Simulation summary

formula; symmetry; case; functional; remark; result
NbO2; P63/mmc; sheet, 3 layers; PBE+D3(BJ); -; cleavage energy Ecl 0.5 J m-2
Hf3ZrO8; Amm2; neutral Zr-on-Hf antisite (site 2 of 2), 24-atom cell; HSE06@PBE; -; "calculated largest eigenvalue gap in the neighborhood of the Fermi level 6.337 eV; calculated HOMO-LUMO energy gap ΔEHL 6.337 eV"
MgCdZn2O4; Cm, #8; -; DFT-PBE; -; V/N 13 A^3/atom
CdCl2-type NiI2; -; isolated sheet, number of layers: 2; DFT (LDA); not the ground state; net spin moment 0.7 Bohr magnetons per atom
MgH4ZnO4; P2/m, #10; isolated sheet, 1-layer; HSE06@PBE; -; calculated energy gap 4.4 eV
cerussite (PbCO3); Pnma; (001) surface, 17.1 Å film; DFT-PBE; -; VBM depth below vacuum 5.9 eV
Ga2Al4PAs5; P3m1, #156; Ga_As^{0} defect (site 4 of 5), 36 atoms/cell; DFT-PBE; doubtful; "total magnetic moment per cell 0.000 μ_B; largest local magnetic moment (spin contribution) 0.000 μ_B"
CdZnTe2; Cm; (010) surface, 4.4 Å film; DFT-PBEsol; -; calculated energy gap 2.2 eV
GeSi2N4; Cc, #9; Cr_Ge defect, site fraction 1/4; HSEsol; -; "calculated largest eigenvalue gap in the neighborhood of the Fermi level 2.504 eV; calculated HOMO-LUMO energy gap ΔEHL 2.504 eV; total magnetic moment per cell 2 μ_B; largest local magnetic moment (spin contribution) 1.908 μ_B"
TaWMo3; Cm, #8; (010) face, 8.9 Å thick; DFT-PBEsol; -; calculated energy gap 0.0 eV
YSc5N6; C2/m; neutral Sc vacancy (site 1 of 3), 24-atom cell; DFT-PBE; -; "average nearest-neighbor outward relaxation at the defect site 0.173 angstrom; maximum host-atom displacement Δr_max 0.197 angstrom"
Zn3SSe2; R3, #146; -; DFT-PBEsol; -; V/N 21 A^3/atom
Hf3Ni2Si3; Cmcm, #63; -; r2SCAN+rVV10; -; electronic density of states near the Fermi level (within about 0.4 eV) 0.456 states/eV per atom
W2Co5Mo; Cmmm, #65; -; MACE-MPA-0 (machine-learned potential); -; bulk modulus 240 GPa
In4CN3; Pm-3m, #221; P_C defect, site fraction 1/4; DFT-PBEsol; -; ΔE_sub -1.5 eV
WMoS2Te2; P-6m2; neutral Te-on-S antisite, 24-atom cell; rev-vdW-DF2; -; "calculated largest eigenvalue gap in the neighborhood of the Fermi level 0.224 eV; calculated HOMO-LUMO energy gap ΔEHL 0.224 eV"
IrCo; C2/m, #12; (001) face, 4.3 Å thick; RPBE; doubtful: it includes the strain energy of another functional's geometry; surface energy σ 2.9 J m-2
Cd2SSe; P3m1; Au substituting for Cd (next to 3 S and 1 Se), 1 in 18; DFT-PBE; -; ΔE_sub 2.3 eV
Ga5AlAs6; R3, #146; -; DFT-PBEsol; -; "lattice parameter a 6.946 angstrom; unit-cell parameter c 19.82 angstrom"
SnCu; -; (10-10) surface slab, thickness of about 7 Å, with substitution of the outermost Sn by Au; DFT-PBEsol; doubtful; electronic density of states near the Fermi level (within about 0.2 eV) 0.418 states/eV per atom
Ru2NbVO8; Immm; -; DFT-r2SCAN; -; net spin moment 0.3 Bohr magnetons per atom
NiSnBr6; R3, #146; -; PW91; -; electron effective mass 2.50 m₀
Co3Pd2; I4/mmm, #139; -; MACE-MPA-0 (machine-learned potential); without LO-TO splitting; highest Γ-point phonon frequency 219 cm^-1
IrCu; P-6m2, #187; V_Cu^{0} defect, 36-atom supercell, Ir-rich conditions; vdW-DF-C09; doubtful: it includes the strain energy of another functional's geometry; ΔEf 2.2 eV